A neutral Co_Fe center in quaternary Heusler AlCoFeV (space group F4̄3m, cubic) (32-atom host supercell) was studied in r2SCAN meta-GGA, where its density of states within about 0.4 eV of the Fermi level equals 0.524 states/eV per atom, its spin polarisation near the Fermi level equals 77.96 %, its net spin moment of the cell equals 8.952 μB and its largest spin moment on one atom equals 1.115 μB.
A Sb_W center in WNbO₄ (space group P6̄m2, hexagonal) (+1.5% biaxial strain in the (0001) plane, 1/4 doping) was studied in r2SCAN meta-GGA (remark: doubtful), where its density of states within about 0.4 eV of the Fermi level equals 0.434 states/eV per atom.
Within r2SCAN meta-GGA, Pb2Si2Ge3C (space group Fmm2) is found to have a density of states within about 0.4 eV of the Fermi level of 0.311 states/eV per atom.
Within r2SCAN meta-GGA, a Sn_Cd center in PbCdNa₂ (space group F4̄3m, cubic) (1 out of 8) is found to have a density of states within about 0.4 eV of the Fermi level of 0.216 states/eV per atom.
Within revPBE+D3(BJ), Cu₄SeSO₁₀ (space group Cm, monoclinic) is found to have a density of states within about 0.4 eV of the Fermi level of 0.268 states/eV per atom and a largest spin moment on one atom of 0.461 μB.
Within r2SCAN meta-GGA, ordered Ta₀.₆Nb₀.₄Si (space group Immm, orthorhombic) is found to have a density of states within about 0.4 eV of the Fermi level of 0.565 states/eV per atom.
Al₁₂ScMg₁₆ (space group I4̄3m, cubic) was studied in r2SCAN meta-GGA, where its density of states within about 0.4 eV of the Fermi level equals 0.368 states/eV per atom.
Within DFT (PBEsol), a Co_Mn center in C38-type AlMnGe (Co doping level: 25%) is found to have a density of states within about 0.4 eV of the Fermi level of 0.513 states/eV per atom, a spin polarisation near the Fermi level of -29.79 %, a net spin moment of the cell of 4.292 μB and a largest spin moment on one atom of 1.702 μB.